First-principles data

α-cristobalite SiO2(101) with 4.9 single silanols per nm², band of the Ge-O stretch of OH bonded to Ge (mixed with the motion of the slab's own bonds; the lower in wavenumber of 2 such; one mode per cell) at the reacting site after the step Ge-O-H* + Hf(NMe2)4 → Ge-O-Hf(NMe2)3* + HNMe2 (earlier: GeCl4 binds at O-H and loses Cl as HCl, then H2O replaces the grafted group's Cl with OH, releasing HCl (three times)), 1.6 nm² cell
functional: PBEsol
remark: not checked against measurements; the product may have lower forms; less sure, as it couples to atoms that were held
surface-normal component of the infrared intensity per cell: 2.5 km/mol